Within DFT-r2SCAN, ordered Hg0.5Zn0.5S(010) (Cm, no. 8) (5.9 Å film) is found to have an ionization energy of 6.01 eV. Within PBEsol+D3, the (010) surface of RbSnCl3 (Amm2) (11.4 Å film) (remark: doubtful: the cells may differ in a second way, such as a distortion that only some of them made, so their differences needn't come from the stated change) is found to have an ionization energy of 5.51 eV. Within DFT-r2SCAN, delafossite ScAgO2(11-20) (9.6 Å film) is found to have an ionization energy of 4.95 eV. Within r²SCAN+rVV10, GeSi5(010) (P2_1/m, no. 11) (3.9 Å film, hydrogen-capped) is found to have an ionization energy of 5.20 eV. Within DFT-r2SCAN, MgZn4Se4Te(010) (Imm2, no. 44) (8.2 Å film) is found to have an ionization energy of 5.70 eV. Within DFT-HSE06, In4AlAs2Sb3(100) (Imm2, no. 44) (4.4 Å film) is found to have an ionization energy of 5.14 eV. Within r²SCAN+D3(BJ), a 2D slab of SiBiTe3 (R-3, no. 148) (2 layers) is found to have an ionization energy of 5.26 eV. Within PBEsol+D3, Na4TlI5(010) (Immm, no. 71) (13.2 Å film) is found to have an ionization energy of 5.56 eV. A 2D slab of Hf2ZrSnS8 (C2/m, no. 12) (1 layer) was studied in DFT (LDA), where its ionization energy equals 6.60 eV. Within DFT (LDA), the (010) surface of WSb2S (C2/m) (4.8 Å film) is found to have an ionization energy of 4.34 eV. A (010) thin film of Ca2VO4 (about 14 Å thick (on the ordered crystal's own axes), with Sr for the outermost Ca) was studied in DFT-r2SCAN, where its ionization energy equals 1.92 eV. Cd3ZnS3Se(010) (Cm, no. 8) (4.1 Å film) was studied in HISS, where its ionization energy equals 7.08 eV. Within GAM, a 2D slab of MgBi2Te4 (R-3m, no. 166) (2 layers) is found to have an ionization energy of 4.83 eV. Within r²SCAN+D3(BJ), a 2D slab of Sb4S2SeTe3 (Cm, no. 8) (2 layers) (remark: doubtful) is found to have an ionization energy of 5.99 eV. Within DFT-r2SCAN, Au5BiS4(100) (P-1, no. 2) (8.1 Å film) is found to have an ionization energy of 5.40 eV. SrCuSeF(100) (P4/nmm, no. 129) (4.0 Å film) was studied in DFT-HSE06, where its ionization energy equals 4.49 eV.